According to HISS, Ga substituting for As near the interface of Al₂O₃ with As-terminated GaAs(001) (3.4 Å into the GaAs from interface 2, the lower As-terminated (001) face of GaAs against Al2O3, at a site bonded to 4 Ga) (remark: one site in one model; not converged with the cell's size; the same calculation in HSE06 missed its lab check) has a thermodynamic charge-state transition energy (0/-1) from the valence band top of GaAs of 0.62 eV.